With DFT (r2SCAN), we obtain for a rhombohedral ordered InP0.5Sb0.5(11-20) slab (R3m, No. 160) (6.6 Å film) an IP of 5.0 eV. Calculations on a hexagonal ordered TaAs0.5P0.5(11-20) slab (P-6m2, No. 187) (10.0 Å film) with DFT (PBEsol) yield a work function of 4.3 eV.